DFT results

| Compound | Space group | Case | Functional | Result |
|---|---|---|---|---|
| CsCo$_{2}$Se$_{2}$ | I4/mmm | - | HSE06 | calculated bandgap 1.37 eV |
| Ba2Au2In3 | C2/m | 197Au Mössbauer spectrum | r²SCAN | quadrupolar splitting for Au 1.74 mm/s; V$_{zz}$(Au) 16.2 ×10²¹ V/m²; electric field gradient asymmetry η at the gold nucleus 0.28 |